We ran HSE06 with spin-orbit coupling on monoclinic Br4 Cl2 Mg3 (space group C2/m) and found that its calculated Eg is 5.8 eV. When Cr3OsO8 (space group Pmmm) is calculated with r²SCAN, the E_form is -1.9 eV atom⁻¹. When cubic Cs2 F6 Ru1 Tl1 (space group Fm-3m) is calculated with r²SCAN, the total magnetic moment per atom is 0.1 Bohr magnetons per atom. We ran r²SCAN on PuFe4P12 (space group Im-3) and found that its maximum on-site magnetic moment is 4.62 Bohr magnetons, its volume magnetization μ0M is 0.20 T and its abs(P(EF)) is 82 %. When orthorhombic As2 O3 (space group P21212) is calculated with r2SCAN+D4, the total magnetic moment per atom is 0.0 Bohr magnetons per atom. We ran r²SCAN on tetragonal Cu4 Na4 S1 Se3 (space group P4mm) and found that its calculated density is 4.67 g cm⁻³, its signed distance to the hull of all other phases (positive above) is 46 meV atom⁻¹ and its E_coh is 3.26 eV atom⁻¹. When cubic Ga1 Li3 O3 (space group Pm-3m) is calculated with r2SCAN+rVV10, the E_form is -2.0 eV atom⁻¹. We ran r2SCAN+rVV10 on BaS2O3 (space group P21/m) and found that its E_form is -2.0 eV atom⁻¹.